polycrystalline face-centred cubic Cu wire with a 1-nm nonconductive liner, trench twice as deep as wide, 295 K, diffuse walls, grain length a third of the conductor's width
functional: LAK + a Boltzmann-Landauer line model
remark: not checked against measurements; some of the line model's inputs missed their lab checks; the grain boundaries' resistance may not be converged; the grain boundaries' resistance may depend on the cell
normalized line resistance R/L for a 12 nm trench width: 538 Ω/μm